When one impact of a neutral 8 eV He atom on bare (100) face of W (normal incidence, impact parameters 1.63 Å to top-layer W and 1.06 Å to W at depth 1.5 Å, slab at 0 K, depth measured from the topmost host atom, positive inward) is calculated with r2SCAN molecular dynamics (remark: one trajectory, not a mean), the lattice kinetic energy of the slab at time 0.7 fs is 0.00 eV, the lattice kinetic energy of the slab at time 4 fs is 0.00 eV, the lattice kinetic energy of the slab at time 7.4 fs is 0.00 eV, the lattice kinetic energy of the slab at time 10.8 fs is 0.00 eV, the lattice kinetic energy of the slab at time 14.6 fs is 0.01 eV and the lattice kinetic energy of the slab at time 19 fs is 0.04 eV. When one impact of a neutral 14.3 eV Xe atom on bare Pt(111) (incident at 45° from the normal, on a line that passes 1.31 Å from Pt at the top and 1.61 Å from Pt at the top, slab at 0 K, depths below the host's highest atom, negative above it) is calculated with r2SCAN molecular dynamics (remark: one trajectory, not a mean), the lattice kinetic energy of the slab at time 1.3 fs is 0.00 eV, the lattice kinetic energy of the slab at time 16.5 fs is 0.00 eV, the lattice kinetic energy of the slab at time 30.6 fs is 0.00 eV, the lattice kinetic energy of the slab at time 44.7 fs is 0.00 eV, the lattice kinetic energy of the slab at time 59 fs is 0.01 eV and the lattice kinetic energy of the slab at time 73.9 fs is 0.12 eV. When one impact of a neutral 5 eV H atom on pristine Si(100) in the p(2×2) asymmetric-dimer structure (0° off normal, aimed 0.1 Å from the uppermost Si, initial line of flight 0.10 Å from top Si and 1.82 Å from Si at depth 1.4 Å, T_sub = 0 K, depth w.r.t. the uppermost host atom (+ below, − above)) is calculated with r2SCAN molecular dynamics (remark: one trajectory, not a mean), the lattice kinetic energy of the slab at time 10.5 fs is 1.03 eV, the lattice kinetic energy of the slab at time 12.5 fs is 0.95 eV, the lattice kinetic energy of the slab at time 14.7 fs is 0.91 eV and the lattice kinetic energy of the slab at time 57.7 fs is 0.70 eV. When one impact of a neutral 5 eV F atom on bare monoclinic HfO2(-111) (incident along the normal, on a line that passes 0.80 Å from O 1.2 Å below the top and 1.59 Å from Hf 1.2 Å below the top, slab at 0 K, depths below the host's highest atom, negative above it) is calculated with r2SCAN molecular dynamics (remark: the total energy wasn't well conserved; one trajectory, not a mean), the lattice kinetic energy of the slab at time 1.2 fs is 0.00 eV, the lattice kinetic energy of the slab at time 9.8 fs is 0.01 eV, the lattice kinetic energy of the slab at time 18.2 fs is 0.06 eV, the lattice kinetic energy of the slab at time 26.6 fs is 0.13 eV, the lattice kinetic energy of the slab at time 35.6 fs is 0.81 eV and the lattice kinetic energy of the slab at time 41.1 fs is 2.35 eV. We ran r2SCAN molecular dynamics on one impact of a neutral 25 eV Ar atom on bare Cu(111) (incident along the normal, on a line that passes 0.71 Å from Cu at the top and 1.90 Å from Cu at the top, slab at 0 K, depths below the host's highest atom, negative above it) (remark: one trajectory, not a mean) and found that its lattice kinetic energy of the slab at time 38 fs is 13.19 eV, its lattice kinetic energy of the slab at time 52.6 fs is 11.35 eV, its lattice kinetic energy of the slab at time 67.2 fs is 11.30 eV, its lattice kinetic energy of the slab at time 80.5 fs is 8.50 eV, its lattice kinetic energy of the slab at time 106.3 fs is 6.83 eV and its lattice kinetic energy of the slab at time 119.2 fs is 6.27 eV. When one impact of a neutral 25 eV Ar atom on amorphous SiO2 with a free OH surface concentration of 1.4 × 10¹⁴ cm⁻² (projectile launched perpendicular to the surface, aimed to miss oxygen 0.6 Å deep by 0.34 Å and silicon 1.2 Å deep by 1.46 Å, 0 K substrate, depths taken from the highest host atom, negative above it) is calculated with r2SCAN molecular dynamics (remark: the total energy wasn't well conserved; one trajectory, not a mean; a learned potential made the glass), the lattice kinetic energy of the slab at time 49.4 fs is 8.01 eV, the lattice kinetic energy of the slab at time 67.4 fs is 8.30 eV, the lattice kinetic energy of the slab at time 100.4 fs is 8.44 eV, the lattice kinetic energy of the slab at time 148.4 fs is 11.40 eV, the lattice kinetic energy of the slab at time 262.4 fs is 9.15 eV and the lattice kinetic energy of the slab at time 329.9 fs is 7.92 eV.